First-principles data

Q: What does WC give for Pb substituting for Al in NiCuZnAl (P4mm) (1 in 8) (remark: doubtful: it includes the strain energy of another functional's geometry)?
A: The substitutional energy is 3.0 eV.

Task: estimate the HSE result for the point defect O(N) (site 6 of 6) in GaIn3N6Sc2 (Cm, monoclinic) (1 in 24) (remark: doubtful: it includes the strain energy of another functional's geometry).
Answer: substitutional energy -1.8 eV

Task: estimate the r2SCAN+D3(BJ)-ATM result for the point defect Hf(Zr) (site 1 of 3) in C5NbZr5 (C2/m, monoclinic) (1 in 15) (remark: doubtful: it includes the strain energy of another functional's geometry).
Answer: substitutional energy 0.0 eV

Q: What does r²SCAN give for the point defect Mo(Al) (13-fold site) in Al2Fe3Si3 (P-1, triclinic) (1 in 8) (remark: doubtful)?
A: The substitutional energy is 1.9 eV.

Q: What does HSE give for W substituting for Nb (next to 3 S and 3 Se) in Li2Nb2Se3S (P3m1) (1 in 8) (remark: doubtful: it includes the strain energy of another functional's geometry)?
A: The substitutional energy is 3.2 eV.

Q: What does HSE give for S substituting for P (site 5 of 5) in Ga5Al3P5As3 (Pm) (1 in 10)?
A: The substitutional energy is 0.5 eV.

Q: What does r2SCAN+SOC give for the point defect In(Ga) (12-fold site) in Ga2Ir (P-62m, hexagonal) (1 in 18)?
A: The substitutional energy is 0.9 eV.

Task: estimate the optB88-vdW result for the point defect S(O) (site 2 of 3) in GeNaO5Sb (C2/c, monoclinic) (1 in 20) (remark: doubtful: it includes the strain energy of another functional's geometry).
Answer: substitutional energy 3.0 eV

Task: estimate the HSE result for the point defect C(O) (4-fold site) in BaNb4O6 (Cmmm, orthorhombic) (1 in 18) (remark: doubtful: it includes the strain energy of another functional's geometry).
Answer: substitutional energy 5.1 eV

Q: What does GGA-PBEsol give for the point defect Sr(Ag) in alpha′-Ag3In (Pm-3m, cubic) (1 in 24) (remark: doubtful)?
A: The substitutional energy is 0.3 eV.

Q: What does GGA-PBEsol give for Mn substituting for Al in purple plague (AuAl2) (Fm-3m) (1 in 16)?
A: The substitutional energy is 1.4 eV.

Q: What does r2SCAN+SOC give for the point defect Nb(Ta) (8-fold site) in MoTa (I4/mmm, tetragonal) (1 in 16) (remark: doubtful: it includes the strain energy of another functional's geometry)?
A: The substitutional energy is 0.1 eV.

Q: What does optB88-vdW give for Au substituting for Ir in Mg4IrZn (I4/m) (1 in 10) (remark: doubtful: it includes the strain energy of another functional's geometry)?
A: The substitutional energy is -0.3 eV.

Task: estimate the PET-OMat-S (machine-learned potential) result for the point defect Fe(Ti) in 1T-Se2Ti (1 in 9) (remark: doubtful: it includes the strain energy of another functional's geometry).
Answer: substitutional energy 2.8 eV

Q: What does PET-OMat-S+D3(BJ) (machine-learned potential) give for Be substituting for Cu in stannite Cu2CdSnSe4 (I-42m) (1 in 10)?
A: The substitutional energy is -0.5 eV.

Task: estimate the BEEF-vdW result for the point defect Si(Pb) in β-O2Pb (P42/mnm, tetragonal) (1 in 8).
Answer: substitutional energy -3.7 eV